Computed values

Compound; Symmetry; Case; Method; Remark; Result
In-Ga-O in the amorphous phase (In:Ga at. ratio 1:2); -; O atom (bonded to 3 Ga at 1.84 to 1.90 Å), defect-free, quenched sample 5; HSE06 on r2SCAN geometries; "such values missed their lab check; a learned potential made the glass"; nuclear quadrupole coupling constant C_Q of ¹⁷O 6.97 MHz
reaction Ru(acac)2(CO)2* → Ru(acac)2(CO)* + CO* on Al-terminated RuAl(100) precovered with 1.9 acac per nm²; -; 1.61 nm² cell, acac: acetylacetonate; r2SCAN+rVV10//rev-vdW-DF2; "the same calculation in rev-vdW-DF2 missed its lab check on clean surfaces' barriers; an adsorbed state may be short-lived"; transition-state energy relative to the adsorbed reactant 1.21 eV
amorphous In-Ga-Zn-O (In:Ga:Zn = 1:2:1); -; random atom, defect-free; r2SCAN ΔSCF; "not checked against measurements; a learned potential made the glass"; "avg. ΔBE(Ga 2p) (16 sites, vs. mean Ga BE of the defect-free film) 0.11 eV; Ga 2p chemical shift with respect to the average Ga 2p binding energy in the defect-free film, lowest of 16 sites -0.33 eV; highest Ga 2p core-level shift among 16 sites, relative to the mean Ga 2p binding energy of the defect-free film 0.53 eV; 1σ width of the Ga 2p core-level shift (CLS) distribution for 16 sites 0.22 eV; Ga 2p core-level shift (CLS) averaged over the 11 sites with 4 O as bonded neighbours and referenced to the mean Ga binding energy in the defect-free film 0.13 eV; Ga 2p core-level shift (CLS) averaged over the 5 sites with 5 O as bonded neighbours and referenced to the mean Ga binding energy in the defect-free film 0.06 eV"
the reaction SiI2CH3* → SiICH3* + I* on Si-terminated C49-TiSi2(021) (axes a < c < b); -; -; rev-vdW-DF2; the surface itself rearranges; "Si-I separation at the saddle point for the dissociating bond 3.22 Å; imaginary frequency of the transition state (magnitude, rigid slab) 109 cm⁻¹; net charge on the adsorbate at the saddle point (Bader partitioning) -0.57 e; zero-point energy contribution to the forward activation barrier -0.02 eV"
zinc-blende GaAs; F-43m; As on Ga's site next to a vacancy of Ga, charge -2, spin 1/2, about Cs symmetry, nucleus: As with 3 Ga at 2.46 Å and 1 As at 2.58 Å, with the most spin; PBEsol on HSE06 geometries; -; "eQV_zz/h at the ⁷⁵As nucleus 81.7 MHz; net unpaired spin inside the atomic Voronoi polyhedron 0.140 electrons"
bare TiN (100) substrate; -; "I atom (in H2ISi; bonded to Si, and to Ti of the surface) of the adsorbed product of the step SiH2I2 → SiH2I* + I*, coverage 0.86 per nm²"; PBEsol ΔSCF on r2SCAN+rVV10 geometries; "its lab check passed, but had no case like this; the program warned about the relaxation's electronic state; the product may have lower forms"; I 3d5/2 BE (vs. EF, one-point calibration to experiment) 620.16 eV
V_Si near the interface of HfO2-capped SiO2 on Si(110); -; 6.5 Å into the Si from interface 1, the upper (110) face of Si against SiO2, at a site bonded to 4 Si; HSE06; one site in one model; "net spin moment, q = +2 0.00 μB; minimum Si–Si distance across the vacancy (q = +2) 2.78 Å"
h-boron nitride; -; C(B) center, net spin 0 μB at charge +1 and 1 μB at charge 0; DD-r2SCAN; such values missed their lab check; "structural relaxation energy of the q = +1 state from the atomic positions of the q = 0 state 0.78 eV; S (q = +1, from the q = 0 geometry) 7.2; effective phonon frequency ħΩ for charge state +1 in the +1/0 configuration coordinate diagram 100 meV; structural relaxation energy of the q = 0 state from the atomic positions of the q = +1 state 0.50 eV; S (q = 0, from the q = +1 geometry) 5.3; effective phonon frequency ħΩ for charge state 0 in the +1/0 configuration coordinate diagram 82 meV"
monoclinic (P21/c) ZrO2 with Al on 12.5% of the cation sites and compensating vacancies on 3.12% of the O sites; -; clamped to the polar phase's (001) plane at 0% biaxial strain, in its own lowest orientation, one quasi-random Zr28Al4O62 cell; r²SCAN; not checked against measurements; "shortest edge length of the pseudo-cubic unit cell 5.037 Å; intermediate pseudocubic lattice constant 5.266 Å; pseudocubic long-axis length 5.267 Å"
the aqueous cleavage of the Si-N bond of SiF3-NHSi(OH)3 (a cluster model of silicon nitride) by water; -; 3 further explicit waters, in pure water, associative path; B3LYP-D4/C-PCM; "this method missed its lab check; ωB97M-V's Si-N barriers are far below those from measured etch rates"; G(top) − G(bottom) at 25 °C for the two points that set the ωB97M-V barrier 9.1 kJ mol⁻¹
HfZrO4; Pc; vacancy of Hf, net spin 1 μB at charge -1 and 0 μB at charge -2; DD-r2SCAN + one-dimensional multiphonon theory with HSE06 coupling; "the host also self-traps holes; from an extrapolated curve; near or past the s-wave limit, so it only shows fast capture; such values missed their lab check badly, and real capture can be far faster"; direct MPE hole capture cross section at 300 K (initial charge -2) 9.8e-15 cm²
metathesis reaction WH2Br3 + SiH4 → WH3Br2 + SiH3Br in the gas phase; -; -; transition-state theory with Eckart tunneling on CCSD(T)//ωB97X-D3(BJ); "not checked against measurements; strong spin-orbit coupling is left out; its basis overbinds saddles with such heavy atoms, so the barrier is probably too low"; "common logarithm of the high-pressure limiting rate coefficient in cm³ molecule⁻¹ s⁻¹ at 100 °C -23.0; common logarithm of the high-pressure limiting rate coefficient in cm³ molecule⁻¹ s⁻¹ at 200 °C -21.1; common logarithm of the high-pressure limiting rate coefficient in cm³ molecule⁻¹ s⁻¹ at 300 °C -19.8; common logarithm of the high-pressure limiting rate coefficient in cm³ molecule⁻¹ s⁻¹ at 400 °C -18.9"
intergranular diffusion of F along the Σ9 (221)[1-10] symmetric tilt boundary in bcc W; -; -; r²SCAN; "this method missed its lab check; may depend on the cell's width"; "total activation energy for diffusion along [1-10] 1.70 eV; total activation energy for diffusion along [11-4] 1.96 eV; activation energy in the easiest direction minus the bulk value 0.74 eV; lowest grain-boundary diffusion activation energy relative to bulk, including the segregation energy -2.94 eV"
amorphous In-Ga-Zn-O (In:Ga:Zn = 2:3:1); -; "Ga atom (bonded to 5 O; to 6 O without the defect; 2.31 Å from the defect) at an O vacancy holding one H (charge -1; as H on metal; the missing O was bonded to 2 In and 2 Ga; nearest metals In at 1.6 Å, In at 2.1 Å, Ga at 2.2 Å, Ga at 2.3 Å and Zn at 3.4 Å)"; HSE06 on r2SCAN geometries; "such values missed their lab check; a learned potential made the glass; metals trap two of the electrons, and in HSE06 such forms are almost never as stable as charge +1"; ⁷¹Ga C_Q 17.7 MHz
gaseous IrH(PF3); -; name: hydrido(trifluorophosphine)iridium; binary-encounter-Bethe (BEB) theory on G0W0 levels//ωB97X-D3(BJ); not checked against measurements; "maximum of the total ionization cross section σ_ion(E) for electron collisions 14.3 Å²; electron energy at the ionization cross section maximum 83 eV"
zinc-blende Si0.5Ge0.5; F-43m, No. 216; F(i)–B(Si) pair, an ordered alloy, charge -1, spin 1/2, about C3v symmetry, nucleus: Ge with 4 Si at 2.39 to 2.40 Å, 3.32 Å from the atom with the most spin, mean of 3 alike; HSE06; "this charge is never the stable one; probably depends on the cell's size; the isotropic part lacks core polarization"; "smallest-magnitude principal value of the ⁷³Ge hyperfine tensor -16.5 MHz; ⁷³Ge principal hyperfine coupling constant of intermediate magnitude -17.5 MHz; principal component of A(⁷³Ge) with the largest absolute value -17.6 MHz"
CH3CH2I(ads) → CH3CHI(ads) + H(ads) on MeCp-covered Ir(111) (1.9 MeCp/nm²); -; 1.61 nm² cell; harmonic transition-state theory on RPBE//rev-vdW-DF2; "the barrier may be too high, as the path starts above the reactants' lowest state; any barrier to entering the layer is left out"; log10 of the unblocked reaction probability per gas-surface encounter at 300 °C (no blocking by the layer) -17.9
pristine β-Si3N4(10-10); -; "surface Si atom (bonded to 3 N, and to C of the adsorbate; 0.5 Å above the adsorbate-free surface's top heavy atom) beside reacted ZnEt2 (split into C2H5Zn (on N) and C2H5 (on Si)), coverage 0.76 per nm²"; PBEsol ΔSCF on r2SCAN+rVV10 geometries; "its lab check passed, but had no case like this; other products may be lower"; "Si 2p3/2 core ionization energy (relative to the vacuum level of the surface with no adsorbate, calibrated using one experimental peak) 107.08 eV; Si 2p3/2 core-level shift with respect to the substrate line -0.19 eV"
regular germanium-germanium bond near the interface of GeO2 on Ge(001); -; 1.1 Å into the Ge from interface 1, total charge 0, reaction: Ge-Ge + HCl → Ge-Cl + H-Ge; r²SCAN; "one path at one site in one model; may include a change elsewhere in the stack; an end point may not be fully relaxed; the path dips below its end; only H's modes are counted; not checked against measurements"; "vibrational zero-point term in the forward activation barrier for ¹H -0.097 eV; ZPE correction to the forward barrier (D) -0.068 eV; ZPE correction to the reverse activation energy (H) -0.081 eV; ZPE(transition state) − ZPE(final state) for deuterium -0.057 eV; zero-point vibrational energy (ZPVE) correction to the energy of reaction, with H -0.016 eV; zero-point energy correction to the reaction energy, with deuterium -0.011 eV"
amorphous InGaZnO4 with 6.9 OH per nm²; -; "band of the Si-O stretch of O bonded to Ga and Si (one mode per cell) at the reacting site before the step O-H* + O-Si(SiCl3)Cl2* → (O)2Si(SiCl3)Cl* + HCl (earlier: Si2Cl6 binds at O-H and loses Cl as HCl; SiCl3 = trichlorosilyl), 1.2 nm² cell"; r2SCAN+rVV10; "such values missed their lab check in r2SCAN+rVV10; one small patch, and a learned potential made the glass"; "band position (harmonic approximation) 1053 cm⁻¹; ω_harm (D in place of H) 1053 cm⁻¹"
hydroxylated α-cristobalite SiO2(101) (single silanols, 4.9 OH/nm²); -; "band of the C-C stretch of CH3 bonded to C (the lower in wavenumber of 2 such; one mode per cell) at the reacting site after the step O-HfCl3* + iPrOH → O-HfCl2(OiPr)* + HCl (earlier: HfCl4 binds at O-H and loses Cl as HCl), 1.6 nm² cell"; PBEsol; "not checked against measurements; another conformer than in r2SCAN+rVV10; the product may have lower forms; rough, from few k-points"; IR intensity per cell summed over both in-plane directions 5.0 km/mol
elementary step cyclo[CH2CH2CH2CHCH]* → cyclo[CH2CH2CHCHCH]* + H* on NiSi(010) with mixed Ni/Si termination (lattice setting b < a < c); -; -; harmonic transition-state theory on rev-vdW-DF2; "this method missed its lab check on barriers; the saddle has no imaginary mode on a rigid slab; the barrier may be too low, as DFT didn't follow the whole path"; "log10 of the rate constant of the forward reaction in s⁻¹ at 200 °C 1.0; log10 of the rate constant of the forward reaction in s⁻¹ at 300 °C 2.9; log10 of the rate constant of the forward reaction in s⁻¹ at 400 °C 4.2; log10 of the reverse reaction rate per site in s⁻¹ at unit coverages and 300 °C 5.3; log10 γ at 300 °C, γ = reaction probability per gas-surface collision 0.0"
In-Zn-O in the amorphous phase (In:Zn at. ratio 1:3); -; "O atom (bonded to 3 In and 1 Zn; 3.60 Å from the defect) at an O vacancy holding one H (charge +1; as H on metal; the missing O was bonded to 3 In and 1 Zn; nearest metals In at 2.0 Å, In at 2.3 Å, Zn at 2.6 Å, In at 2.7 Å and In at 3.6 Å)"; r²SCAN; "such values missed their lab check; a learned potential made the glass"; "nuclear quadrupole coupling constant C_Q of ¹⁷O -1.86 MHz; η (EFG) 0.34"
reaction of MoCl2I2 with HI to form MoClI3 and HCl in the gas phase; -; -; ωB97M-V//ωB97X-D3(BJ); -; "Eckart transmission coefficient for the highest-energy transition state at 100 °C 1; Eckart transmission coefficient for the highest-energy transition state at 200 °C 1; Eckart transmission coefficient for the highest-energy transition state at 300 °C 1; Eckart transmission coefficient for the highest-energy transition state at 400 °C 1"